First-principles data

We ran r2SCAN on HSE06 geometries on the Zn_{Ge} defect in rutile GeO2 (charge 0, spin 1, about Cs symmetry, nucleus: O with 3 Ge at 1.89 to 1.90 Å, 2.63 Å from the atom with the most spin, mean of 2 alike) and found that its ¹⁷O nuclear quadrupole coupling e²Qq/h is 6.97 MHz and its integrated spin magnetization in the atom's Voronoi volume is 0.038 electrons.